Va_S–Ag_Zn in zinc blende ZnS (lowest-energy structure taken separately for each charge) was studied in DD-r2SCAN (remark: not checked against measurements), where its relaxation volume (charge +1, Fermi level at the valence band top) equals 21.0 Å³, its relaxation volume (charge +1, Fermi level at the conduction band bottom) equals 30.9 Å³, its slope of the formation energy with tensile biaxial strain in the (001) plane (charge +1, Fermi level at the valence band top) equals -84 meV/%, its slope of the formation energy with tensile strain under uniaxial stress along [110] (charge +1, Fermi level at the valence band top, minimum over orientations) equals -58 meV/% and its slope of the formation energy with tensile strain under uniaxial stress along [110] (charge +1, Fermi level at the valence band top, maximum over orientations) equals -27 meV/%. Within ωB97M-V//ωB97X-D3(BJ), the abstraction reaction Si(CH3)4 + Cl → Si(CH2)(CH3)3 + HCl in the gas phase (remark: this method missed its lab check on activation energies; the saddle lies below the separated products) is found to have an activation enthalpy at 298 K (from separated reactants, doublet path) of -14.4 kJ/mol. H interstitial in amorphous In-Mg-O (In:Mg = 5:1) (-1 charge state, H–In bond lengths 1.88 Å and 1.93 Å, shortest H···O distance 2.44 Å) was studied in r2SCAN (remark: a learned potential made the glass; this method's wavenumbers just missed their lab check), where its highest harmonic wavenumber of H equals 1442 cm-1 and its Bader charge of H equals -0.44 e. the reaction SiH2Cl2* → SiHCl2* + H* on Si-terminated CoSi2(111) precovered with 2.7 Me-amd per nm² (1.49 nm² cell, Me-amd: N,N'-dimethylacetamidinate) was studied in harmonic transition-state theory on optB88-vdW//rev-vdW-DF2 (remark: the same calculation in rev-vdW-DF2 missed its lab check on clean surfaces' barriers; the layer has a lower arrangement that the search missed), where its log10 of the forward rate constant in s⁻¹ (200 °C) equals 10.7, its log10 of the forward rate constant in s⁻¹ (300 °C) equals 11.0 and its log10 of the forward rate constant in s⁻¹ (400 °C) equals 11.1.